Simulation summary

Within scalar-relativistic r2SCAN, an isolated pair of neutral Mg and Re atoms (lowest electronic state found, relative to the separate atoms) (remark: not checked against measurements) is found to have a pair potential V(r) at r = 0.6 Å of 714.3 eV, a pair potential V(r) at r = 0.7 Å of 417.8 eV and a pair potential V(r) at r = 0.8 Å of 260.2 eV.
an isolated pair of neutral Cl and Kr atoms (lowest electronic state found, relative to the separate atoms) was studied in scalar-relativistic ωB97M-V (remark: not checked against measurements), where its pair potential V(r) at r = 0.5 Å equals 1202.5 eV, its pair potential V(r) at r = 0.6 Å equals 678.1 eV, its pair potential V(r) at r = 0.7 Å equals 419.9 eV, its pair potential V(r) at r = 0.8 Å equals 276.5 eV, its pair potential V(r) at r = 0.9 Å equals 186.3 eV and its pair potential V(r) at r = 1 Å equals 125.6 eV.
Within scalar-relativistic LDA, an isolated Zr⁰–Tc⁰ atom pair (lowest potential curve found, separated-atom asymptote set to zero) (remark: not checked against measurements) is found to have a pair potential V(r) at r = 0.7 Å of 832.3 eV, a pair potential V(r) at r = 0.8 Å of 502.1 eV, a pair potential V(r) at r = 0.9 Å of 297.7 eV, a pair potential V(r) at r = 1 Å of 174.9 eV, a pair potential V(r) at r = 1.1 Å of 101.9 eV and a pair potential V(r) at r = 1.2 Å of 57.94 eV.
an isolated Sc⁰–Zr⁰ atom pair (lowest potential curve found, separated-atom asymptote set to zero) was studied in scalar-relativistic LDA (remark: not checked against measurements), where its pair potential V(r) at r = 2 Å equals -3.055 eV and its pair potential V(r) at r = 2.2 Å equals -3.420 eV.
Within scalar-relativistic ωB97M-V, an isolated pair of neutral Mg and Ta atoms (lowest electronic state found, relative to the separate atoms) (remark: not checked against measurements; lacks spin-orbit coupling, which matters here) is found to have a pair potential V(r) at r = 2.6 Å of 0.102 eV.
Within scalar-relativistic PBE0, an isolated pair of neutral Be and Mo atoms (lowest electronic state found, relative to the separate atoms) (remark: not checked against measurements) is found to have a pair potential V(r) at r = 0.35 Å of 1020.1 eV, a pair potential V(r) at r = 0.4 Å of 720.5 eV, a pair potential V(r) at r = 0.45 Å of 520.4 eV, a pair potential V(r) at r = 0.5 Å of 384.5 eV, a pair potential V(r) at r = 0.6 Å of 222.8 eV and a pair potential V(r) at r = 0.7 Å of 135.6 eV.
Within scalar-relativistic CCSD(T), an isolated N⁰–S⁰ atom pair (lowest potential curve found, separated-atom asymptote set to zero) (remark: not checked against measurements) is found to have a pair potential V(r) at r = 0.35 Å of 786.9 eV, a pair potential V(r) at r = 0.4 Å of 558.7 eV, a pair potential V(r) at r = 0.45 Å of 409.4 eV, a pair potential V(r) at r = 0.5 Å of 309.0 eV, a pair potential V(r) at r = 0.6 Å of 189.7 eV and a pair potential V(r) at r = 0.7 Å of 118.5 eV.
Within scalar-relativistic CCSD(T), an isolated Be⁰–Rh⁰ atom pair (lowest potential curve found, separated-atom asymptote set to zero) (remark: not checked against measurements) is found to have a pair potential V(r) at r = 1.5 Å of -0.237 eV and a pair potential V(r) at r = 1.6 Å of -1.344 eV.
Within scalar-relativistic PBE0, an isolated pair of neutral Mg and Se atoms (lowest electronic state found, relative to the separate atoms) (remark: not checked against measurements) is found to have a pair potential V(r) at r = 0.5 Å of 830.2 eV, a pair potential V(r) at r = 0.6 Å of 485.1 eV, a pair potential V(r) at r = 0.7 Å of 282.5 eV, a pair potential V(r) at r = 0.8 Å of 168.3 eV, a pair potential V(r) at r = 0.9 Å of 104.7 eV and a pair potential V(r) at r = 1 Å of 67.94 eV.
Within scalar-relativistic r2SCAN, an isolated Ba⁰–Bi⁰ atom pair (lowest potential curve found, separated-atom asymptote set to zero) (remark: not checked against measurements; lacks spin-orbit coupling, which matters here) is found to have a pair potential V(r) at r = 2 Å of 9.740 eV, a pair potential V(r) at r = 2.2 Å of 3.652 eV, a pair potential V(r) at r = 2.4 Å of 0.583 eV, a pair potential V(r) at r = 2.6 Å of -0.837 eV and a pair potential V(r) at r = 2.8 Å of -1.353 eV.
an isolated As⁰–Se⁰ atom pair (lowest potential curve found, separated-atom asymptote set to zero) was studied in scalar-relativistic Hartree-Fock (remark: not checked against measurements), where its pair potential V(r) at r = 2 Å equals -0.553 eV.
a single gas-phase pair of neutral Sr atoms (lowest potential curve found, separated-atom asymptote set to zero) was studied in scalar-relativistic r2SCAN (remark: not checked against measurements), where its pair potential V(r) at r = 0.7 Å equals 723.4 eV, its pair potential V(r) at r = 0.8 Å equals 460.7 eV, its pair potential V(r) at r = 0.9 Å equals 305.6 eV, its pair potential V(r) at r = 1 Å equals 206.8 eV, its pair potential V(r) at r = 1.1 Å equals 142.9 eV and its pair potential V(r) at r = 1.2 Å equals 99.61 eV.
an isolated pair of neutral Ne and Kr atoms (lowest electronic state found, relative to the separate atoms) was studied in scalar-relativistic PBE0 (remark: the same calculation in r2SCAN missed its lab check on noble gases' repulsion below 80 eV), where its pair potential V(r) at r = 1.6 Å equals 8.874 eV, its pair potential V(r) at r = 1.8 Å equals 4.447 eV, its pair potential V(r) at r = 2 Å equals 2.162 eV, its pair potential V(r) at r = 2.2 Å equals 1.026 eV, its pair potential V(r) at r = 2.4 Å equals 0.474 eV and its pair potential V(r) at r = 2.6 Å equals 0.212 eV.
Within scalar-relativistic ωB97M-V, an isolated Br⁰–Os⁰ atom pair (lowest potential curve found, separated-atom asymptote set to zero) (remark: not checked against measurements; lacks spin-orbit coupling, which matters here) is found to have a pair potential V(r) at r = 1.1 Å of 134.5 eV, a pair potential V(r) at r = 1.2 Å of 84.37 eV, a pair potential V(r) at r = 1.3 Å of 52.87 eV, a pair potential V(r) at r = 1.4 Å of 32.80 eV, a pair potential V(r) at r = 1.5 Å of 19.91 eV and a pair potential V(r) at r = 1.6 Å of 11.27 eV.
an isolated He⁰–Rh⁰ atom pair (lowest potential curve found, separated-atom asymptote set to zero) was studied in scalar-relativistic PBE0 (remark: not checked against measurements), where its pair potential V(r) at r = 0.07 Å equals 10564.3 eV, its pair potential V(r) at r = 0.1 Å equals 6143.5 eV, its pair potential V(r) at r = 0.125 Å equals 4238.8 eV, its pair potential V(r) at r = 0.15 Å equals 3070.0 eV, its pair potential V(r) at r = 0.2 Å equals 1799.5 eV and its pair potential V(r) at r = 0.25 Å equals 1169.1 eV.
Within scalar-relativistic LDA, an isolated In⁰–Ba⁰ atom pair (lowest potential curve found, separated-atom asymptote set to zero) (remark: not checked against measurements) is found to have a pair potential V(r) at r = 2.4 Å of 0.905 eV, a pair potential V(r) at r = 2.6 Å of -0.282 eV and a pair potential V(r) at r = 2.8 Å of -0.861 eV.